Formula & Space group & System & Functional & Remark & Result \\
\hline
tetragonal Co$_{3}$Pt$_{2}$Si$_{10}$ & I4/mmm & -0.5% biaxial strain parallel to (100) & DFT (PBEsol) & - & volume 13.7 Å³/atom \\
alpha-cristobalite silica & - & [100] axis strained uniaxially by +2.4% & r2SCAN meta-GGA & - & hole mass (harmonic mean over directions) 1.781 m_e; energy relative to the unstrained cell 0.920 meV/atom; uniaxial stress, positive in tension 1.285 GPa \\
trigonal TiSiC$_{2}$ & P3m1 & under 6 GPa pressure & DFT (PBE) & - & static dielectric constant 19.3 \\
fcc cobalt & - & - & DFT (PBE) & doubtful & spin polarisation near the Fermi level -72.69 % \\
β-silicon nitride & - & +1.5% biaxial strain parallel to (0001) & DFT (PBEsol) & - & hole mass (harmonic mean over directions) 1.097 m_e \\
rhombohedral InGa$_{2}$AlS$_{6}$ & R3 & - & DFT-LDA & - & mean electron effective mass 0.11 m_e \\
B2 nickel monoaluminide & - & +0.8% biaxial strain parallel to (110) & WC & - & density of states within about 0.2 eV of the Fermi level 0.416 states/eV per atom; mean Fermi velocity 7.318 10⁵ m/s \\
Ge3Sb4 & P63/m & - & DFT (PBEsol) & without LO-TO splitting & highest zone-center phonon frequency 212 cm-1 \\